Calculated properties

MnPt2Ni2 (C2/m) by PBEsol+SOC -> total magnetic moment per atom 0.99 μ_B/atom
Mg2PbGeP2As2 (C2, monoclinic) by LDA -> mh* (harmonic average over directions) 0.170 m_0, excess enthalpy over a mechanical mixture of I212121 MgGePAs and I212121 MgPbPAs 2.980 meV/atom
Zr2MoB6 (P6/mmm) by HSE06 -> calculated band gap 0.00 eV
tetragonal YC2 (I4/mmm, tetragonal), +1% uniaxial strain along [110] by HISS -> average DOS within approximately ±0.2 eV of the Fermi level 0.216 states/eV per atom, mean magnitude of the group velocity on the Fermi surface 10.76 10⁵ m/s, E(ε) − E(0) 0.857 meV/atom, applied uniaxial stress (σ > 0 for tension) 2.018 GPa